DFT results

Calculations on HfSn3SSe7 (Cm, no. 8) with r2SCAN+rVV10 yield an isotropic shear modulus μ (Hill approximation) of 19.55 GPa, a VRH Young's modulus of 48.85 GPa and a Poisson's ratio from the Hill-averaged bulk and shear moduli of 0.249.